Calculated properties

Cs2SiS3 in C2/m was studied in a fit to the RPA's screening (on r2SCAN's bands), where its inverse screening length μ equals 1.19 Å⁻¹.
ZnAlSbTe in R3m was studied in a fit to the RPA's screening (on r2SCAN's bands), where its inverse screening length μ equals 1.15 Å⁻¹.